{"compound": "Rh6Zr2C", "space_group": "Fm-3m, No. 225", "method": "DFT-r2SCAN", "optical absorption per unit volume of a small spherical particle in water between 400 and 700 nm [μm²/μm³]": 7.7, "optical absorption per unit volume of a small spherical particle in water between 700 and 1350 nm [μm²/μm³]": 4.1}